orthorhombic ZrSi$_3$O$_8$ in Cmmm | DFT (LDA) | formation energy per atom -3.1 eV/atom
tetragonal Cd$_4$S$_2$SeTe in P4mm | DFT-r2SCAN (remark: doubtful: it includes the strain energy of another functional's geometry) | formation energy per atom -0.6 eV/atom
tetragonal InAlHf$_2$O$_6$ in P4/mmm | DFT-r2SCAN | formation energy per atom -2.5 eV/atom
tetragonal Mn$_6$RuPtC$_2$ in P4/mmm | DFT-PBE (remark: doubtful: it includes the strain energy of another functional's geometry) | formation energy per atom -0.1 eV/atom
orthorhombic Ga$_3$Al$_2$PSb$_4$ in Imm2 | PET-OMAD-S (machine-learned potential) | formation energy per atom -0.2 eV/atom
Cd2BeSeTe2 in P3m1 | PET-OMat-S+D3(BJ) (machine-learned potential) | formation energy per atom -0.4 eV/atom
tetragonal Al$_3$Ge$_2$ in P4/mbm | MACE-MPA-0 (machine-learned potential) | formation energy per atom 0.2 eV/atom
tetragonal MgCdGe$_2$O$_4$ in P4mm | rev-vdW-DF2 | formation energy per atom -1.4 eV/atom
orthorhombic YIn$_2$GaP$_4$ in Pmm2 | MACE-MPA-0 (machine-learned potential) | formation energy per atom -0.3 eV/atom
tetragonal Hf$_2$N$_2$O in I4/mmm | DFT-PBE (remark: doubtful: it includes the strain energy of another functional's geometry) | formation energy per atom -2.4 eV/atom
tetragonal PtCuAl$_4$ in I422 | DFT-r2SCAN (remark: doubtful: it includes the strain energy of another functional's geometry) | formation energy per atom -0.5 eV/atom
cubic Si$_2$Ni in Fm$\bar{3}$m | MACE-MPA-0 (machine-learned potential) | formation energy per atom -0.4 eV/atom [experiment: formation enthalpy = -86.5 kJ/mol (298 K)]
Sc2In2AlGaN6 in Cm | PET-OMat-S (machine-learned potential) | formation energy per atom -0.9 eV/atom
TiRuP in P-62m | DFT-PBEsol | formation energy per atom -1.1 eV/atom
monoclinic Ag$_3$Co$_3$Sn$_2$ in Pm | PET-OMat-S (machine-learned potential) | formation energy per atom 0.2 eV/atom
ordered Hf$_{0.5}$Ti$_{0.5}$Ga$_2$ in #47 | DFT-PBE | formation energy per atom -0.3 eV/atom
trigonal Hf$_2$VS$_6$ in P$\bar{3}$m1 | PBE+D3(BJ) | formation energy per atom -1.4 eV/atom
trigonal GaAlNP in P3m1 | PET-OMat-S (machine-learned potential) | formation energy per atom -0.5 eV/atom
orthorhombic SnSi$_2$C$_3$ in Imm2 | DFT-PBE | formation energy per atom 0.6 eV/atom
erbium iron silicide ErFe10Si2 in Immm, No. 71 | DFT-PBE | formation energy per atom -0.3 eV/atom
trigonal MgCdZnS$_3$ in P3m1 | DFT-PBE | formation energy per atom -0.9 eV/atom
hexagonal BaZrNi$_{10}$ in P6/mmm | DFT-PBE | formation energy per atom 0.0 eV/atom
epsilon-Cu$_3$Sn in Pmmn | DFT-PBEsol | formation energy per atom 0.0 eV/atom [experiment: formation enthalpy = -32.8 kJ/mol (orthorhombic Cu3Ti type)]
RhCo in Cmmm | PET-OMat-S (machine-learned potential) | formation energy per atom 0.2 eV/atom